First-principles data

r2SCAN meta-GGA predicts that K₂TaSbO₆ [P4/mmm] has an atomic volume of 12.6 Å³ per atom.
PET-OMAD-S (machine-learned potential) predicts that ordered Mg₀.₅Cd₀.₅Te [R3m] has an atomic volume of 33.8 Å³ per atom.